Within DFT-r2SCAN, MgPdO3 (R3c) is found to have a mean electron mass of 1.40 electron masses.